Simulation summary

With r²SCAN+rVV10, we obtain for an unsupported (110) thin film of polar orthorhombic HfO2 (space group Pmn21) with a thickness of 5 metal-atom layers (clean surfaces, biaxial strain ε = -3%, indices of the 3.4 × 5.1 × 3.8 Å bulk cell) (remark: not checked against measurements) a mean bond length of O bound to 2 cations (at the surface) of 2.03 Å, a mean Bader charge of O bound to 2 cations (at the surface) of -1.29 e, a mean bond length of O bound to 3 cations (at the surface) of 2.12 Å, a mean Bader charge of O bound to 3 cations (at the surface) of -1.33 e, a mean bond length of O bound to 4 cations (at the surface) of 2.18 Å and a mean Bader charge of O bound to 4 cations (at the surface) of -1.33 e. Calculations on a freestanding (111)-oriented Hf0.5Zr0.5O2 thin film 5 cation layers thick, cut from the ferroelectric orthorhombic Pca2_1 phase (polar axis c, Hf and Zr in alternate planes, at +1.5% biaxial strain, with 1 × (OH⁻ added on the positive face and H⁺ added on the negative face) per 47 Å² cell) with r²SCAN+rVV10 (remark: not checked against measurements) yield a mean bond length of O bound to 2 cations (at the polarization's negative face) of 2.01 Å, a mean Bader charge of O bound to 2 cations (at the polarization's negative face) of -1.28 e, a mean bond length of O bound to 3 cations (at the polarization's negative face) of 2.17 Å, a mean Bader charge of O bound to 3 cations (at the polarization's negative face) of -1.34 e, a mean bond length of O bound to 4 cations (at the polarization's negative face) of 2.20 Å and a mean Bader charge of O bound to 4 cations (at the polarization's negative face) of -1.33 e. With r²SCAN+rVV10, we obtain for a free-standing (011) film of 8 cation layers cut from polar orthorhombic (Pca21) ZrO2 (polar axis c, with 1 × (OH⁻ added on the positive face and H⁺ added on the negative face) per 38 Å² cell) (remark: not checked against measurements) a mean bond length of O bound to 2 cations (at the polarization's positive face) of 1.99 Å, a mean Bader charge of O bound to 2 cations (at the polarization's positive face) of -1.26 e, a mean bond length of O bound to 3 cations (at the polarization's positive face) of 2.11 Å, a mean Bader charge of O bound to 3 cations (at the polarization's positive face) of -1.30 e, a mean bond length of OH bound to 1 cation (at the polarization's positive face) of 1.94 Å and a mean Bader charge of OH bound to 1 cation (at the polarization's positive face) of -0.64 e.